Calculated properties

## amorphous InGaZnO4 of low density (5.24 g/cm³), Ga atom (bonded to 4 O; 2.43 Å from the defect) at interstitial H (charge -1; as a hydroxyl; nearest metals Ga at 2.4 Å, Zn at 2.5 Å, Zn at 2.5 Å, In at 2.6 Å and In at 3.1 Å)
DFT (r2SCAN) results
remark: not checked against measurements; a learned potential made the glass; metals trap two of the electrons, and in HSE06 such forms are almost never as stable as charge +1; includes a lasting rearrangement of the glass; without the cell's charged background, about 0.2 eV higher per unit of positive charge; with the core hole its sign may differ
initial-state chemical shift of the Ga 1s binding energy from its mean in the defect-free film: -0.07 eV
initial-state contribution to the Ga 1s binding energy shift, referenced to the same atom with no defect present: -0.15 eV